First-principles data

formula	space group	theory	average volume per atom [Å³/atom]
Co₂ZnSi	Cmmm	r2SCAN+rVV10	11
Au2AlGaS4	I222	vdW-DF2	25
CsRbCa₂H₆	Fm3̄m	HSE06	19
YTi₆Sn₄	R3̄m	PET-OMat-S (machine-learned potential)	20